{"compound": "Ca2Cu3As", "space_group": "R-3m", "method": "TM", "density of states N(E) averaged over approximately E_F ± 0.2 eV [states/eV per atom]": 0.547}
{"compound": "Fe4PtPdNi2", "space_group": "Cmmm", "method": "PBEsol", "density of states N(E) averaged over approximately E_F ± 0.2 eV [states/eV per atom]": 0.613, "spin polarisation in the vicinity of the Fermi level [%]": -46.44, "highest spin moment of any atom [μB]": 2.698, "orbital magnetic moment of the most magnetic element [μB]": 0.051, "VRH shear modulus G [GPa]": 96.47, "polycrystalline Young's modulus (Hill) [GPa]": 251.9}
{"compound": "Fe2Co3Cu3", "space_group": "P-4m2", "system": "[110] axis strained by +2%, remaining dimensions unchanged", "method": "PBEsol", "density of states N(E) averaged over approximately E_F ± 0.2 eV [states/eV per atom]": 0.707, "spin polarisation in the vicinity of the Fermi level [%]": -52.15, "highest spin moment of any atom [μB]": 2.673, "uniaxial normal stress (compression negative) [GPa]": 6.088}
{"compound": "V5Mo3", "space_group": "P4/mmm", "method": "optB86b-vdW", "density of states N(E) averaged over approximately E_F ± 0.2 eV [states/eV per atom]": 1.043}
{"compound": "Co5Cu3", "space_group": "R-3m", "system": "under biaxial strain of +0.75% in the (0001) plane", "method": "r2SCAN", "density of states N(E) averaged over approximately E_F ± 0.2 eV [states/eV per atom]": 0.704, "spin polarisation in the vicinity of the Fermi level [%]": -59.30, "highest spin moment of any atom [μB]": 1.912}
{"compound": "InAl2N2Sb", "space_group": "P3m1", "method": "MS-B86bl", "density of states N(E) averaged over approximately E_F ± 0.2 eV [states/eV per atom]": 0.212}
{"compound": "MgZrNi4", "space_group": "F-43m", "method": "HSEsol", "density of states N(E) averaged over approximately E_F ± 0.2 eV [states/eV per atom]": 0.398}
{"compound": "TaAg", "space_group": "Cmme", "method": "LDA", "density of states N(E) averaged over approximately E_F ± 0.2 eV [states/eV per atom]": 0.711, "average Fermi velocity [10⁵ m/s]": 4.534}
{"compound": "IrGe", "space_group": "P6_3mc", "method": "vdW-DF-cx", "density of states N(E) averaged over approximately E_F ± 0.2 eV [states/eV per atom]": 0.536, "average Fermi velocity [10⁵ m/s]": 5.740}
{"compound": "FeZn6", "space_group": "Fm-3m", "method": "LDA", "density of states N(E) averaged over approximately E_F ± 0.2 eV [states/eV per atom]": 0.368, "spin polarisation in the vicinity of the Fermi level [%]": -1.66, "E_MAE (easy axis > 0) [meV per atom]": 0.000, "volumetric magnetocrystalline anisotropy K_mc (positive for easy axis, negative for easy plane) [MJ/m³]": 0.000, "orbital magnetic moment of the most magnetic element [μB]": 0.029}
{"compound": "Ag4In2SnSb", "space_group": "Pm", "method": "PBEsol", "density of states N(E) averaged over approximately E_F ± 0.2 eV [states/eV per atom]": 0.368}
{"compound": "Si3NbC2N2", "space_group": "R3m", "method": "r2SCAN+D3(BJ)+SOC", "density of states N(E) averaged over approximately E_F ± 0.2 eV [states/eV per atom]": 0.207}
{"compound": "beta-MoB", "space_group": "Cmcm", "method": "LDA", "density of states N(E) averaged over approximately E_F ± 0.2 eV [states/eV per atom]": 0.462, "average Fermi velocity [10⁵ m/s]": 5.647}
{"compound": "NbW6Al", "space_group": "R-3m", "method": "PBEsol", "density of states N(E) averaged over approximately E_F ± 0.2 eV [states/eV per atom]": 0.622, "VRH shear modulus G [GPa]": 108.0, "polycrystalline Young's modulus (Hill) [GPa]": 286.0, "stiffness matrix element C11 [GPa]": 432.7, "stiffness matrix element C12 [GPa]": 210.2, "stiffness matrix element C13 [GPa]": 177.4}
{"compound": "Ta2HfSiC4", "space_group": "P3m1", "method": "HSE06", "density of states N(E) averaged over approximately E_F ± 0.2 eV [states/eV per atom]": 0.271}
{"compound": "La4PdAg3", "space_group": "Pmm2", "system": "-0.75% biaxial strain in the (001) plane", "method": "HISS+SOC", "density of states N(E) averaged over approximately E_F ± 0.2 eV [states/eV per atom]": 0.720, "strain energy [meV per atom]": 0.444, "average in-plane stress (tensile positive) [GPa]": -0.362}
{"compound": "full-Heusler Co2MnGa", "observed": "ordered moment 3 μB (L21, for Mn)", "method": "r2SCAN", "density of states N(E) averaged over approximately E_F ± 0.2 eV [states/eV per atom]": 0.577, "average Fermi velocity [10⁵ m/s]": 2.310, "spin polarisation in the vicinity of the Fermi level [%]": 29.06, "highest spin moment of any atom [μB]": 2.840}
{"compound": "Ga5N2PSb2", "space_group": "R3m", "system": "external pressure of 7.5 GPa", "method": "r2SCAN", "density of states N(E) averaged over approximately E_F ± 0.2 eV [states/eV per atom]": 0.242}
{"compound": "W2B3", "space_group": "Imm2", "system": "under biaxial strain of +1% in the (100) plane", "method": "PBEsol", "density of states N(E) averaged over approximately E_F ± 0.2 eV [states/eV per atom]": 0.265, "strain energy [meV per atom]": 3.994, "average in-plane stress (tensile positive) [GPa]": 6.674}
{"compound": "MnRhTe", "space_group": "F-43m", "method": "PBEsol", "density of states N(E) averaged over approximately E_F ± 0.2 eV [states/eV per atom]": 0.420, "average Fermi velocity [10⁵ m/s]": 4.917, "spin polarisation in the vicinity of the Fermi level [%]": 93.96, "VRH shear modulus G [GPa]": 28.20, "polycrystalline Young's modulus (Hill) [GPa]": 78.84, "stiffness matrix element C11 [GPa]": 156.7}
{"compound": "In6GaBi", "space_group": "P4/mmm", "system": "under biaxial strain of +3% in the (100) plane", "method": "r2SCAN", "density of states N(E) averaged over approximately E_F ± 0.2 eV [states/eV per atom]": 0.425, "average in-plane stress (tensile positive) [GPa]": 0.190}
{"compound": "Hf4ZrFe5", "space_group": "P4/mmm", "method": "r2SCAN", "density of states N(E) averaged over approximately E_F ± 0.2 eV [states/eV per atom]": 0.410}
{"compound": "VFeCoAg", "space_group": "Pmmm", "method": "WC", "remark": "doubtful", "density of states N(E) averaged over approximately E_F ± 0.2 eV [states/eV per atom]": 0.841, "average Fermi velocity [10⁵ m/s]": 2.009, "spin polarisation in the vicinity of the Fermi level [%]": -85.32, "highest spin moment of any atom [μB]": 1.746}
{"compound": "LuMg2La", "space_group": "Fm-3m", "method": "PBEsol+SOC", "density of states N(E) averaged over approximately E_F ± 0.2 eV [states/eV per atom]": 1.054}
{"compound": "AuIn2", "space_group": "I4/mcm", "method": "HSE06", "density of states N(E) averaged over approximately E_F ± 0.2 eV [states/eV per atom]": 0.297}
{"compound": "ScC2", "space_group": "C2/c", "method": "HSE06", "density of states N(E) averaged over approximately E_F ± 0.2 eV [states/eV per atom]": 0.224}
{"compound": "WMoRuCo", "space_group": "Pmm2", "method": "vdW-DF-cx", "density of states N(E) averaged over approximately E_F ± 0.2 eV [states/eV per atom]": 1.058, "average Fermi velocity [10⁵ m/s]": 3.522}
{"compound": "Zr3Ir2PdAl3", "space_group": "P-62m", "system": "in the Zr3Co2PdAl3 lattice", "method": "r2SCAN-L", "density of states N(E) averaged over approximately E_F ± 0.2 eV [states/eV per atom]": 0.393}
{"compound": "Ta2CrRu", "space_group": "Fm-3m", "method": "WC", "density of states N(E) averaged over approximately E_F ± 0.2 eV [states/eV per atom]": 0.304, "average Fermi velocity [10⁵ m/s]": 4.622}
{"compound": "SrAu4Sb4", "space_group": "I4/m", "method": "HSE06", "density of states N(E) averaged over approximately E_F ± 0.2 eV [states/eV per atom]": 0.191}
{"compound": "TaMoRu3Co3", "space_group": "P-4m2", "system": "+2.25% shear strain between [100] and [001]", "method": "WC", "density of states N(E) averaged over approximately E_F ± 0.2 eV [states/eV per atom]": 0.934}
{"compound": "Hf2RuPt3Si4", "space_group": "P-4m2", "system": "external pressure of 15 GPa", "method": "r2SCAN", "density of states N(E) averaged over approximately E_F ± 0.2 eV [states/eV per atom]": 0.308}